SrNi3O4 in Pm-3n by CHGNet 0.3.0 (machine-learned potential) -> polycrystalline longitudinal sound velocity 5.986 km s⁻¹, polycrystalline transverse sound velocity 2.999 km s⁻¹, Debye temperature from elastic constants 437.6 K
GaS in No. 225 by PET-MAD-S 1.6 (machine-learned potential) -> polycrystalline longitudinal sound velocity 5.160 km s⁻¹, polycrystalline transverse sound velocity 2.776 km s⁻¹, Debye temperature from elastic constants 355.0 K; vs observed: GaS (hexagonal, P63/mmc): Debye temperature 215 K
Cr5Co in Cmmm by r2SCAN (remark: doubtful) -> polycrystalline longitudinal sound velocity 6.411 km s⁻¹, polycrystalline transverse sound velocity 4.058 km s⁻¹, Debye temperature from elastic constants 574.3 K
NaBaSrO6At in No. 216 by PET-MAD-S 1.6 (machine-learned potential) -> polycrystalline longitudinal sound velocity 5.024 km s⁻¹, polycrystalline transverse sound velocity 2.941 km s⁻¹, Debye temperature from elastic constants 395.6 K